Crystal & Space group & System & Functional & Remark & Formation enthalpy [eV] \\
\hline
Sn₂Pb₃S₄Se & Cm & neutral Sn-on-Pb antisite defect (site 3 of 3), pure-element reservoirs, 30-atom supercell & PW91 & - & 0.3 \\
Cu₂CsI₃ & Cmcm & neutral I vacancy defect (4-fold site), pure-element reservoirs, 24-atom supercell & LDA & doubtful: it includes the strain energy of another functional's geometry & 2.9 \\
Zn₄Hg₂S₅Se & Cm & neutral Hg vacancy defect (next to 3 S and 1 Se), pure-element reservoirs, 36-atom supercell & PBEsol & - & 2.1 \\
Sc₂CS & R3m & neutral Sc vacancy defect (13-fold site), pure-element reservoirs, 28-atom supercell & MACE-MPA-0 (machine-learned potential) & - & 3.6 \\
GaLiSSe & P3m1 & neutral native Ga interstitial, pure-element reservoirs, 36-atom supercell & SevenNet-l3i5 (machine-learned potential) & - & 1.2 \\
SnS₂ & Fd3̄m & neutral Sn-on-S antisite defect, sulfur-rich, 24 atoms/cell & PET-OMAD-S (machine-learned potential) & - & 2.5 \\
NbW2MoSe8 & Pmm2 & neutral Se-on-W antisite (site 2 of 2), 24-atom cell, from the pure elements & MACE-MPA-0 (machine-learned potential) & doubtful: it includes the strain energy of another functional's geometry & 3.8 \\
ReMo₂TaS₈ & Pmm2 & neutral native Re interstitial, pure-element reservoirs, 24-atom supercell & r2SCAN+rVV10 & - & 4.4 \\
Ti₆CN₅ & P2/m & neutral C-on-N antisite defect (site 3 of 3), pure-element reservoirs, 24-atom supercell & MACE-MPA-0 (machine-learned potential) & - & 1.7 \\
LiFeP & P4/nmm & neutral Li vacancy, 24-atom cell, from the pure elements & LDA & - & 1.8 \\
ordered Zr₀.₅Ti₀.₅Si₂ & Amm2 & neutral Si vacancy defect (site 2 of 4), pure-element reservoirs, 30-atom supercell & PBEsol & - & 1.2 \\
hexagonal WSi₂ & P6₂22 & neutral Si vacancy defect, tungsten-rich, 27 atoms/cell & SevenNet-l3i5+D3(BJ) (machine-learned potential) & - & 0.5 \\
CdO & P4₂/mnm & neutral O vacancy defect, oxygen-rich, 32 atoms/cell & PBEsol & - & 2.4 \\
AlSb & Cmc2₁ & neutral Sb vacancy defect, (112̄0) biaxial strain ε = +1.2%, 32-atom cell, Al-rich limit & PET-OMat-S (machine-learned potential) & - & 3.1 \\
Nb₂YLaO₈ & C2 & neutral O vacancy defect (site 1 of 4), pure-element reservoirs, 24-atom supercell & SevenNet-0 (machine-learned potential) & - & 6.0 \\
tetragonal SrC₂ & - & neutral C vacancy defect, carbon-rich, 48 atoms/cell & PET-OMat-S+D3(BJ) (machine-learned potential) & - & 3.2 \\